First-principles data

We ran r2SCAN+rVV10 on the band of the Si-O stretch of OH bonded to Si (mixed with the bend of OH bonded to Si; motion of the slab's own bonds; 5 modes per cell) at the reacting site before the step O-H* + SiH2I2 → O-SiH2I* + HI on α-cristobalite SiO2(101) with a single-silanol density of 4.9 nm⁻² (cell area 1.6 nm²) (remark: such values missed their lab check in r2SCAN+rVV10) and found that its intensity-weighted ⟨ν̃_harm⟩ is 915 1/cm and its harmonic frequency with H replaced by D is 873 1/cm.